Simulation summary

crystal, system, functional, remark, "ΔE(reversed − initial), same dopant site occupancy [meV per formula unit]", switched charge density along c divided by two (Ps) [μC/cm2]
polar orthorhombic (Pca21) ZrO2 with Ce on 6.25% of the cation sites, "(001) film at +2% biaxial strain, one quasi-random Zr30Ce2O64 cell, uniform polarization reversal with the polar and spacer layers swapping roles", r2SCAN+rVV10, not checked against measurements, 0.0, 42.9
polar o-Hf₀.₅Zr₀.₅O₂ with 6.25% of the cations replaced by Sn, "(001)-oriented film at +2% epitaxial strain, biaxial, one Hf₁₅Zr₁₅Sn₂O₆₄ special quasirandom structure, uniform switching through the t-phase", DFT-PBEsol, "not checked against measurements; the tetragonal structure is no minimum here, so the path may pass by others", 1.7, 43.7